Simulation summary

According to PBEsol+DMFT, alpha-Rh2As has a largest long-lived d-shell local moment in the paramagnetic state of 0.026 μB, a largest unscreened (instantaneous) d-shell local moment of 1.205 μB and a ratio of the quasiparticle effective mass to the band mass of 1.122. At the PBEsol+DMFT level, Sc2RuIr (#65) shows a largest long-lived d-shell local moment in the paramagnetic state of 0.056 μB, a largest unscreened (instantaneous) d-shell local moment of 1.421 μB and a ratio of the quasiparticle effective mass to the band mass of 1.042. According to PBEsol+DMFT, FeCo2In3Ga (#12) has a largest long-lived d-shell local moment in the paramagnetic state of 1.000 μB, a largest unscreened (instantaneous) d-shell local moment of 2.000 μB and a ratio of the quasiparticle effective mass to the band mass of 1.938. According to PBEsol+DMFT, CaNiS2 (Cmcm) has a largest long-lived d-shell local moment in the paramagnetic state of 0.151 μB, a largest unscreened (instantaneous) d-shell local moment of 0.956 μB and a ratio of the quasiparticle effective mass to the band mass of 1.409. According to PBEsol+DMFT, ZrTiC2 (P-3m1) (on the lattice of ZrTiN2) has a largest long-lived d-shell local moment in the paramagnetic state of 0.000 μB, a largest unscreened (instantaneous) d-shell local moment of 1.480 μB and a ratio of the quasiparticle effective mass to the band mass of 1.036. At the PBEsol+DMFT level, Ta2NbWO6 (#146) shows a largest long-lived d-shell local moment in the paramagnetic state of 0.311 μB, a largest unscreened (instantaneous) d-shell local moment of 1.588 μB and a ratio of the quasiparticle effective mass to the band mass of 1.107. According to PBEsol+DMFT, MnCo4Ga3 (#166) (-2.4% biaxial strain in the (0001) plane) has a largest long-lived d-shell local moment in the paramagnetic state of 3.320 μB and a largest unscreened (instantaneous) d-shell local moment of 3.521 μB. According to PBEsol+DMFT, HfFeIrIn (#216) has a largest long-lived d-shell local moment in the paramagnetic state of 0.439 μB, a largest unscreened (instantaneous) d-shell local moment of 1.776 μB and a ratio of the quasiparticle effective mass to the band mass of 1.706. At the PBEsol+DMFT level, RuAl5 (P-62m) shows a largest long-lived d-shell local moment in the paramagnetic state of 0.046 μB, a largest unscreened (instantaneous) d-shell local moment of 1.424 μB and a ratio of the quasiparticle effective mass to the band mass of 1.039. According to PBEsol+DMFT, Nb2CuCS2 (#156) has a largest long-lived d-shell local moment in the paramagnetic state of 0.090 μB, a largest unscreened (instantaneous) d-shell local moment of 1.675 μB and a ratio of the quasiparticle effective mass to the band mass of 1.066. According to PBEsol+DMFT, Hf4RhIn (P4/mmm) has a largest long-lived d-shell local moment in the paramagnetic state of 0.035 μB, a largest unscreened (instantaneous) d-shell local moment of 1.223 μB and a ratio of the quasiparticle effective mass to the band mass of 1.019. At the PBEsol+DMFT level, V2FeNi9 (#71) shows a largest long-lived d-shell local moment in the paramagnetic state of 2.378 μB and a largest unscreened (instantaneous) d-shell local moment of 2.648 μB. According to PBEsol+DMFT, dinickel germanide (#194) has a largest long-lived d-shell local moment in the paramagnetic state of 0.082 μB, a largest unscreened (instantaneous) d-shell local moment of 0.994 μB and a ratio of the quasiparticle effective mass to the band mass of 1.363. At the PBEsol+DMFT level, MgNi2Ga (#123) (on the lattice of MgPt2Ga) shows a largest long-lived d-shell local moment in the paramagnetic state of 0.083 μB, a largest unscreened (instantaneous) d-shell local moment of 0.970 μB and a ratio of the quasiparticle effective mass to the band mass of 1.455. According to PBEsol+DMFT, full-Heusler MnRh2Ti (on the lattice of MnRh2Ga) has a largest long-lived d-shell local moment in the paramagnetic state of 3.874 μB and a largest unscreened (instantaneous) d-shell local moment of 3.982 μB. At the PBEsol+DMFT level, stannite Cu2CoGeSe4 shows a largest long-lived d-shell local moment in the paramagnetic state of 2.831 μB and a largest unscreened (instantaneous) d-shell local moment of 2.879 μB. According to PBEsol+DMFT, MgFePt2 (#123) (+0.5% biaxial strain in the (001) plane) has a largest long-lived d-shell local moment in the paramagnetic state of 2.812 μB and a largest unscreened (instantaneous) d-shell local moment of 2.960 μB. At the PBEsol+DMFT level, Ta5Mo (#12) shows a largest long-lived d-shell local moment in the paramagnetic state of 0.075 μB, a largest unscreened (instantaneous) d-shell local moment of 1.712 μB and a ratio of the quasiparticle effective mass to the band mass of 1.009. According to PBEsol+DMFT, tau-MnAl (P4/mmm) (+0.5% uniaxial strain along [100]) has a largest long-lived d-shell local moment in the paramagnetic state of 2.529 μB and a largest unscreened (instantaneous) d-shell local moment of 2.940 μB. At the PBEsol+DMFT level, Hf6Nb2MoIn3 (#65) shows a largest long-lived d-shell local moment in the paramagnetic state of 0.157 μB, a largest unscreened (instantaneous) d-shell local moment of 1.719 μB and a ratio of the quasiparticle effective mass to the band mass of 1.047. According to PBEsol+DMFT, CaNi2Al (#166) has a largest long-lived d-shell local moment in the paramagnetic state of 0.054 μB, a largest unscreened (instantaneous) d-shell local moment of 0.927 μB and a ratio of the quasiparticle effective mass to the band mass of 1.212. At the PBEsol+DMFT level, full-Heusler CrCo2Al (-1% biaxial strain in the (001) plane) shows a largest long-lived d-shell local moment in the paramagnetic state of 2.167 μB and a largest unscreened (instantaneous) d-shell local moment of 2.794 μB. At the PBEsol+DMFT level, ScZnNiIn (#216) shows a largest long-lived d-shell local moment in the paramagnetic state of 0.075 μB, a largest unscreened (instantaneous) d-shell local moment of 0.961 μB and a ratio of the quasiparticle effective mass to the band mass of 1.159. At the PBEsol+DMFT level, NbMnRuIr (#216) (+1% biaxial strain in the (111) plane, other dimensions held) shows a largest long-lived d-shell local moment in the paramagnetic state of 3.937 μB and a largest unscreened (instantaneous) d-shell local moment of 4.041 μB. According to PBEsol+DMFT, nickel monoboride (#11) has a largest long-lived d-shell local moment in the paramagnetic state of 0.052 μB, a largest unscreened (instantaneous) d-shell local moment of 1.055 μB and a ratio of the quasiparticle effective mass to the band mass of 1.167. At the PBEsol+DMFT level, TiGaSb (#129) shows a largest long-lived d-shell local moment in the paramagnetic state of 0.251 μB, a largest unscreened (instantaneous) d-shell local moment of 1.664 μB and a ratio of the quasiparticle effective mass to the band mass of 1.199. According to PBEsol+DMFT, Ta2CrIr (#123) (-1.2% biaxial strain in the (001) plane) has a largest long-lived d-shell local moment in the paramagnetic state of 0.067 μB, a largest unscreened (instantaneous) d-shell local moment of 1.731 μB and a ratio of the quasiparticle effective mass to the band mass of 1.029. At the PBEsol+DMFT level, V3Al (Pm-3n) shows a largest long-lived d-shell local moment in the paramagnetic state of 0.471 μB, a largest unscreened (instantaneous) d-shell local moment of 1.947 μB and a ratio of the quasiparticle effective mass to the band mass of 1.424. At the PBEsol+DMFT level, FePb2 (#69) shows a largest long-lived d-shell local moment in the paramagnetic state of 2.073 μB and a largest unscreened (instantaneous) d-shell local moment of 2.457 μB. At the PBEsol+DMFT level, Ti3RhCo2 (#123) shows a largest long-lived d-shell local moment in the paramagnetic state of 0.430 μB, a largest unscreened (instantaneous) d-shell local moment of 1.623 μB and a ratio of the quasiparticle effective mass to the band mass of 1.482. At the PBEsol+DMFT level, VAuAl (#194) (remark: not the ground state) shows a largest long-lived d-shell local moment in the paramagnetic state of 2.610 μB and a largest unscreened (instantaneous) d-shell local moment of 2.992 μB. At the PBEsol+DMFT level, ZrRuAg2 (#123) shows a largest long-lived d-shell local moment in the paramagnetic state of 0.019 μB, a largest unscreened (instantaneous) d-shell local moment of 1.464 μB and a ratio of the quasiparticle effective mass to the band mass of 1.033.